Simulation summary

compound & space group & system & functional & remark & theoretical band gap [eV] & experimental value \\
\hline
Ag2ZnSiTe4 & Fmm2 & - & HSE & - & 0.94 & - \\
rock-salt KBr & Fm-3m & (001) surface, 19.7 Å film & GW (G0W0@r2SCAN) & doubtful & 7.39 & bulk KBr (Fm-3m): band gap = 7.6 eV \\
AcLi2BS4 & I-42m, tetragonal & - & HSE & - & 2.81 & - \\
copper arsenide (Cu4As) & I4/m, tetragonal & (110) surface plane, 12.3 Å film & r²SCAN & - & 0.00 & - \\
barium indium arsenide (Ba3In2As4) & C2/m, monoclinic & (110) surface plane, 12.5 Å film & GGA-PBEsol & - & 0.54 & - \\
V-Ru compound V8Ru & I4/mmm, tetragonal & (110) surface plane, 18.8 Å film & HSE & - & 0.00 & - \\
Ba2SnO4 & Ama2 & - & GAM & - & 2.50 & - \\
Mg-Rh-Au compound Mg2RhAu & Fm-3m, cubic & (110) surface plane, 8.9 Å film & r2SCAN+SOC & - & 0.00 & - \\